Calculated properties

1. Mg8O2AsS5 [P1], close pair: r²SCAN binding energy E_b of the defect pair (negative for attraction) -1.256 eV
2. trigonal titanium platinum telluride TiPtTe₄ [P3̄m1, no. 164], point defect Bi_Pt, 1 of 4 replaced: rev-vdW-DF2 (remark: doubtful: it includes the strain energy of another functional's geometry) substitutional energy 1.7 eV
3. D022 vanadium trialuminide, point defect Mn_Al (site 2 of 2), 1 of 27 replaced: PBEsol substitutional energy 0.8 eV
4. monoclinic hafnium zirconium tantalum selenide HfZr₂TaSe₈ [P2/m, no. 10], neutral point defect Hf_Zr (site 2 of 2), 24-site supercell, all Δμ = 0 relative to the elemental phases: HSE06 (remark: doubtful: it includes the strain energy of another functional's geometry) ΔE_f 0.1 eV
5. rhombohedral indium gallium aluminum phosphide InGaAl₅P₇ [R3m, no. 160]: PBEsol a 3.904 Å, c lattice constant 67.03 Å
6. tetragonal hafnium zirconium titanium nitride HfZr₃TiN₅ [I4mm, no. 107], point defect O_N (next to 1 Hf, 1 Ti and 4 Zr), 20% O substitution: PBEsol mean density of states in a window of roughly ±0.4 eV centred on E_F 0.375 states/eV per atom
7. monoclinic sodium indium phosphide NaInP [C2/m, no. 12], point defect Ge_P, 1 of 12 replaced: r²SCAN+rVV10 substitutional energy 1.3 eV
8. tetragonal intermetallic Co₃Pt₂Ni₃ [P4̄m2, no. 115], point defect Zn_Co (next to 2 Co, 6 Ni and 4 Pt), 1 of 12 replaced: PBEsol a 3.622 Å, c lattice constant 7.185 Å, average nearest-neighbor distance at the 12-coordinate dopant site 2.586 Å, relative change in volume per atom 0.552 %
9. δ-Pd₂Al₃, point defect Zn_Pd, 1 of 18 replaced: mBEEF (remark: doubtful: it includes the strain energy of another functional's geometry) substitutional energy 2.1 eV
10. orthorhombic cobalt germanide Co₅Ge [Cmmm, no. 65]: PBEsol+DMFT largest paramagnetic-state d-shell local moment at long times 0.775 μB, instantaneous d-shell moment (maximum over sites) 1.589 μB
11. tetragonal intermetallic Mg₆LaSc [P4/mmm, no. 123], point defect Nb_Sc, 1 of 4 replaced: PBEsol substitutional energy 1.8 eV
12. Zr2Ni2Sb [P4/mbm], (101) surface, 9.6 Å film: HSEsol mean density of states in a window of roughly ±0.2 eV centred on E_F 0.437 states/eV per atom